Task: estimate the HISS result for an N vacancy near the Si₃N₄/Al₀.₂₅Ga₀.₇₅N interface, polar faces of Al₀.₂₅Ga₀.₇₅N (IF 1, metal-face (0001) Al₀.₂₅Ga₀.₇₅N against Si₃N₄, depth 1.4 Å in Al₀.₂₅Ga₀.₇₅N, NN: 4 Ga) (remark: one site in one model; the same calculation in HSE06 missed its lab check).
Answer: effective correlation energy U_eff at charge state +2 -0.18 eV, effective correlation energy U_eff at charge state +1 2.82 eV and effective correlation energy U_eff at charge state 0 0.21 eV

Q: What does G0W0 from r2SCAN + r2SCAN relaxation energies give for a hydrogen substitutional on fluorine in β-yttrium fluoride (occupying Wyckoff position 8d, a site with 3 Y and 8 F contacts averaging 2.55 Å) (remark: the carriers may be the host's own; a charge may not be stable; the host's gap may be too narrow; the carriers probably lie mostly on the host's atoms; not converged with the cell's size; not checked against measurements)?
A: The (−1/0) defect level above the top of the valence band is 11.39 eV and the (−2/−1) defect level above the top of the valence band is 10.66 eV.

Q: What does PBEsol on rescaled r2SCAN geometries give for a free-standing 3.01 nm thick (111) film of TiAl (P4/mmm) (indices of the four-atom cell, 13 atomic layers, 300 K, current along [11-2]) (remark: not checked against measurements; functionals differ widely on its moments)?
A: The width-normalized ballistic conductance is 19.3 G₀/nm, the Sharvin conductance per unit cross section G_Sh/A is 0.500 ×10¹⁵ S/m², the ballistic conductance per unit area normalised by its bulk value is 0.595, the bulk-normalized conductivity (CRTA, same τ as bulk) is 0.367 and the majority-spin ballistic conductance fraction G_maj/(G_maj + G_min) is 52 %.

Task: estimate the hybrid DFT (HSE06) result for a lead substitutional on zinc in zinc-blende ZnS (F4̄3m) (remark: spin-orbit coupling matters here, and is left out; the host's gap may be too narrow).
Answer: (+1/+2) defect level above the top of the valence band 0.65 eV, (+1/+2) defect level below the bottom of the conduction band 2.73 eV, (0/+1) defect level above the top of the valence band 1.20 eV and (0/+1) defect level below the bottom of the conduction band 2.18 eV

Q: What does r2SCAN-D4/SMD//B3LYP-D4 give for the aqueous cleavage of the Al-O bond of AlCl2(H2O)-OAl(OH)2(H2O) (a cluster model of Al2O3) by OH⁻ (3 further explicit waters, etchant at 1 mol/L, hydrolysis) (remark: this method missed its lab check; the change with temperature is unreliable; the metal has fewer neighbors than in many solids, so may react far more easily than its film; the metal may hold too few waters; ωB97M-V's barriers on metals are below measured ones; forms with a further bridge, which can be much lower, were left out)?
A: The common logarithm of the transition-state theory (TST) rate per bond per second in 1 molar etchant at 80 °C is 9.4.

Task: estimate the PBE0-D3(BJ)//ωB97X-D3(BJ) result for the gas-phase reaction HfCpCl3 + Si(NH2)(OSiH3)3 → Hf(NHSi(OSiH3)3)CpCl2 + HCl (second reactant: a molecular model of an amino group on oxide; surface modeled: silicon oxynitride) (remark: not checked against measurements; the saddle lies below the separated products; another of the model's groups binds in the highest saddle, which may lie too low).
Answer: Δ‡H at 298 K (singlet PES, referenced to separated reactants) 27.3 kJ/mol

Q: What does RPBE give for a 4-atom Fe cluster on TiN(111), with a full layer of NH in the places of the next N (lowest form found, unreacted with the surface) (remark: the same calculation in r2SCAN+rVV10 missed its lab check; rests on an intact structure that is metastable against reacting with the surface; a cluster reacted with the surface in this method; its magnetic state differs between methods; an idealized termination)?
A: The energy released per atom when isolated adatoms aggregate into the cluster (positive if exothermic) is 0.26 eV, the formation energy per atom with respect to bulk metal is 1.70 eV and the cluster binding energy per atom with respect to atoms in vacuum (> 0 if bound) is 2.57 eV.

Task: estimate the HSE06 at r2SCAN's lattice result for a pair made of an oxygen substitutional on phosphorus and an oxygen substitutional on phosphorus in gallium phosphide (charge -2, C1 symmetry, local vibrational mode: the highest of 5, mainly a stretch of Ga-O) (remark: the cell may be too small).
Answer: harmonic wavenumber for a supercell of 64 lattice sites with single-k-point sampling 613 cm⁻¹